methylated amorphous SiO₂ with 2.8 × 10¹⁴ Si-CH₃/cm² and 1.4 × 10¹⁴ OH/cm² (SiOCH model), reaction O-H* + Ru(PhEt)(Et-chd) → O-Ru(PhEt)(Et-chd·H)* (Ru(PhEt)(Et-chd) = (1-ethyl-1,4-cyclohexadiene)(ethylbenzene)ruthenium) at a full inhibitor layer of (dimethylamino)trimethylsilane (bound by SiMe3(NMe2) + H* → SiC3H9* + C2H7N; 0.7 per nm²), 1.45 nm² surface unit cell; HSE06-D3(BJ)//r2SCAN+rVV10 (remark: not checked against measurements; a spectator ligand has slipped on or left its metal; crowded by its periodic images; one patch of a glass that a learned potential made; the slab may have a lower form); activation barrier from the adsorbed state: 2.29 eV
H-terminated Si(110), reaction SnCl4(g) + H* → SnCl3* + HCl(g) (exchange with a surface group; the two bonds swap partners) at a surface Si atom, surface cell area 1.25 nm²; HSE06-D3(BJ)//r2SCAN+rVV10 (remark: not checked against measurements); activation energy from the adsorbed state: 1.84 eV; apparent activation energy (TS relative to the separated reactants): 1.36 eV; reverse reaction barrier relative to the adsorbed product state: 1.97 eV; energetic span of the reaction path, desorption included (largest rise from any state to a later one): 1.84 eV